* Sn₄Mn₄La₃ (Immm, No. 71): r2SCAN net spin moment 0.0 Bohr magnetons per atom
* TiCrO₄ (Cmmm, No. 65): r2SCAN ΔEf -2.7 eV atom⁻¹
* ReN₂ (P2₁/c, No. 14): r2SCAN ΔEf 0.0 eV atom⁻¹
* TaFe₃Sr₃Si₂O₁₄ (P321, No. 150): r²SCAN+U volume 13 Å^3/atom
* In₄Ba (I4/mmm, No. 139): r2SCAN ΔEf -0.5 eV atom⁻¹
* Ag₃Dy₂RbTe₅ (Cmcm, No. 63): r²SCAN+rVV10 D_calc 6.90 g/cc, energy relative to competing phases -16 meV atom⁻¹
* TaNbO4 (P21): r2SCAN average discharge voltage to a 0.05 V cutoff vs. Li metal 0.81 V, gravimetric Li capacity (0.05 V lower cut-off) 635 mAh/g, volume expansion on discharge to 0.05 V vs. Li metal 88 %
* C7H4OClF (P21/c), (001) surface: r²SCAN+rVV10 surface energy 0.1 J m⁻²
* AlZn₂AgS₄ (I-42m, No. 121): r2SCAN shear modulus 28 GPa, elastic modulus (E) 75 GPa
* (101)-oriented TiPrN₂ surface (Pmmn, No. 59): r2SCAN surface energy 1.4 J m⁻²
* InRbTe₂ (I4/mcm, No. 140): HSE06 net spin moment 0.0 Bohr magnetons per atom
* gamma-AgMgSb: the relaxation of a second structure type (r²SCAN) ΔEg (DFT, original → ZrBeSi-type structure) 0.00 eV, change in volume ΔV/V0 upon adopting the ZrBeSi prototype structure -4.8 %
* Ag3Cu3P2S8 (P1): r2SCAN shear modulus 23 GPa, elastic modulus (E) 61 GPa
* RhNiP (P4/nmm, No. 129): r2SCAN shear modulus 89 GPa, elastic modulus (E) 238 GPa
* Sr₄SeS₃ (C2/m, No. 12): r2SCAN D_calc 3.84 g/cc, energy relative to competing phases 6 meV atom⁻¹, E_coh 4.76 eV atom⁻¹
* PdSm₂O₄ (Cmce, No. 64): HSE06 (remark: 4f levels left out) calculated smallest valence-to-conduction band separation at the same k-point 1.78 eV